compound; space group; system; method; remark; result
a-InGaZnO4 model prepared by cooling at 3 K/ps; -; "In atom (neighbours O at 2.10, 2.15, 2.23, 2.32 and 2.50 Å; H at 1.77 Å; nearest metal Zn at 2.78 Å; 1.77 Å from the defect) at an O vacancy holding one H (charge -1; as H on metal; the missing O was bonded to 2 In and 1 Ga; nearest metals Ga at 1.7 Å, In at 1.8 Å, In at 2.2 Å, Ga at 3.3 Å and Zn at 3.5 Å)"; HSE06 ΔSCF on r2SCAN geometries; "not checked against measurements; a learned potential made the glass; it may ionize in a larger cell; metals trap two of the electrons, and in HSE06 such forms are almost never as stable as charge +1; without the cell's charged background, about 0.2 eV higher per unit of positive charge"; In 3d core-level shift (CLS) from the mean In binding energy in the pristine film -0.33 eV
amorphous indium gallium zinc oxide with an atomic ratio of In:Ga:Zn = 3:1:1; -; "In atom (with a share of the trapped electrons; neighbours O at 2.16, 2.20, 2.25 and 2.27 Å; nearest metal In at 2.78 Å; 1.99 Å from the defect) at an O vacancy holding one H (charge -1; as H on metal; the missing O was bonded to 3 In; nearest metals In at 1.8 Å, In at 2.0 Å, In at 2.5 Å, Zn at 2.6 Å and In at 3.6 Å)"; LAK ΔSCF on r2SCAN geometries; "not checked against measurements; a learned potential made the glass; metals trap two of the electrons, and in HSE06 such forms are almost never as stable as charge +1; without the cell's charged background, about 0.2 eV higher per unit of positive charge"; In 3d core-level shift (CLS) from the mean In binding energy in the pristine film -0.33 eV
amorphous HfO2 on an amorphous InGa3Zn2O8 substrate; -; "In atom (bonded to 3 O at 2.11 to 2.24 Å and 1 Zn at 2.76 Å; 1.6 Å from the defect's centre; 1.4 Å into the amorphous InGa3Zn2O8 from the interface) at an O vacancy (charge 0; 2.5 Å into the amorphous InGa3Zn2O8 from the interface) in a stack"; PBEsol ΔSCF on HSE06 geometries; "atoms' shifts narrowly missed their lab check; one small model of the interface"; "In 3d core-electron binding energy shift (ΔCEBE), zeroed at the interior average of the amorphous InGa3Zn2O8 film without the defect -0.13 eV; initial-state In 3d CLS vs. the mean line of the defect-free a-InGa3Zn2O8 interior 0.39 eV; screening contribution to the In 3d binding-energy shift with respect to the average inside the a-InGa3Zn2O8 without the defect -0.52 eV"
amorphous indium gallium zinc oxide with an atomic ratio of In:Ga:Zn = 4:2:3; -; "In atom (neighbours O at 2.15, 2.16, 2.17, 2.30 and 2.31 Å; H at 1.85 Å; nearest metal Ga at 3.12 Å; 1.85 Å from the defect) at an O vacancy holding two H (charge 0; as two H on metals; the missing O was bonded to 4 In; nearest metals In at 2.1 Å, In at 2.2 Å, In at 2.6 Å, In at 2.6 Å and In at 3.3 Å)"; LAK ΔSCF on r2SCAN geometries; "not checked against measurements; a learned potential made the glass"; In 3d core-level shift (CLS) from the mean In binding energy in the pristine film 0.08 eV
diamond cubic Si; Fd-3m; In on Si's site next to interstitial H, charge 0, atom: In with 1 H at 1.88 Å and 3 Si at 2.48 to 2.51 Å, part of the defect; PBEsol ΔSCF on r2SCAN geometries; "such values missed their lab check, which had only other elements; one k-point can split like atoms by about 0.3 eV"; In 3d BE shift referenced to the indium-on-silicon defect with charge -1 0.87 eV
amorphous HfO2 on an amorphous InGaZnO4 substrate; -; "In atom (bonded to 5 O at 2.13 to 2.33 Å; 0.9 Å into the amorphous InGaZnO4 from the interface) in a stack"; PBEsol ΔSCF on HSE06 geometries; "atoms' shifts narrowly missed their lab check; one small model of the interface"; "In 3d chemical shift from the average binding energy in the bulk-like region of the amorphous InGaZnO4 0.12 eV; initial-state In 3d CLS (vs. a-InGaZnO4 interior average) 0.18 eV; screening contribution to the In 3d binding energy shift relative to the average in the amorphous InGaZnO4 interior -0.06 eV"
amorphous indium gallium zinc oxide with an atomic ratio of In:Ga:Zn = 2:2:1; -; "In atom (with a share of the trapped electrons; neighbours O at 2.14, 2.17 and 2.20 Å; nearest metal Ga at 2.71 Å; 5.78 Å from the defect) at interstitial H (charge -1; as a hydroxyl; nearest metals Zn at 2.5 Å, In at 2.7 Å, Zn at 2.7 Å, In at 3.0 Å and Ga at 3.1 Å)"; HSE06 ΔSCF on r2SCAN geometries; "not checked against measurements; a learned potential made the glass; metals trap two of the electrons, and in HSE06 such forms are almost never as stable as charge +1; without the cell's charged background, about 0.2 eV higher per unit of positive charge"; In 3d core-level shift (CLS) from the mean In binding energy in the pristine film -0.19 eV
coherently strained In0.5Ga0.5As on InP(001); -; mean line of the regular In atoms inside the InP in a stack; HSE06 ΔSCF; "one small model of the interface; the alloy is an ordered stand-in; includes this model's interface dipole"; In 3d core-level shift with respect to the mean binding energy in the In0.5Ga0.5As interior 0.15 eV
amorphous HfO2 on an amorphous In3GaZn2O8 substrate; -; "In atom (bonded to 5 O at 2.06 to 2.20 Å; 2.6 Å from the defect's centre; 3.2 Å into the amorphous In3GaZn2O8 from the interface) at N on O's site with added H (charge +3; spin moment 1 μB; 1.8 Å into the amorphous In3GaZn2O8 from the interface) in a stack"; PBEsol ΔSCF on HSE06 geometries; "atoms' shifts narrowly missed their lab check; one small model of the interface; the mean of any spin-split line; includes a wider rearrangement of the stack; atoms move off their sites; a lower structure may be missing"; In 3d core-electron binding energy shift (ΔCEBE), zeroed at the interior average of the amorphous In3GaZn2O8 film without the defect 0.46 eV
amorphous In2O3; -; "In atom (neighbours O at 2.12, 2.17, 2.19 and 2.22 Å; H at 1.83 Å; nearest metal In at 3.13 Å; 1.83 Å from the defect) at an O vacancy holding one H (charge +1; as H on metal; the missing O was bonded to 3 In; nearest metals In at 2.1 Å, In at 2.3 Å, In at 3.1 Å, In at 3.7 Å and In at 3.9 Å)"; LAK ΔSCF on r2SCAN geometries; "not checked against measurements; a learned potential made the glass; includes a lasting rearrangement of the glass; without the cell's charged background, about 0.2 eV higher per unit of positive charge"; In 3d core-level shift (CLS) from the mean In binding energy in the pristine film 0.55 eV
amorphous In-Ga-Zn oxide (In:Ga:Zn = 2:1:1); -; "In atom (neighbours O at 2.08, 2.09, 2.12, 2.17 and 2.22 Å; nearest metal Zn at 3.02 Å; 2.47 Å from the defect) at an O vacancy (charge +2; the missing O was bonded to 2 In and 2 Ga; nearest metals In at 2.2 Å, In at 2.5 Å, Ga at 2.5 Å, Ga at 2.6 Å and In at 3.0 Å)"; r2SCAN ΔSCF; "not checked against measurements; a learned potential made the glass; includes a lasting rearrangement of the glass; without the cell's charged background, about 0.2 eV higher per unit of positive charge"; In 3d core-level shift (CLS) from the mean In binding energy in the pristine film 0.12 eV
amorphous Al2O3 on an amorphous InGaZnO4 substrate; -; "In atom (bonded to 6 O at 2.07 to 2.36 Å; 2.8 Å from the defect's centre; 0.5 Å into the amorphous Al2O3 from the interface) at an O vacancy with added N (charge +3; spin moment 2 μB; 2.2 Å into the amorphous Al2O3 from the interface) in a stack"; r2SCAN ΔSCF on HSE06 geometries; "atoms' shifts narrowly missed their lab check; one small model of the interface; the mean of any spin-split line; includes a wider rearrangement of the stack; atoms move off their sites"; In 3d core-level shift relative to the same atom in the defect-free structure 1.18 eV